Simulation summary

r²SCAN+U predicts that Ba2NiWO6 (space group Fm-3m) has a net spin moment of 0.00 μB per atom.
hybrid DFT (HSE06) gives nickel stannate (NiSnO3) (space group R-3) a net spin moment of 0.00 μB per atom.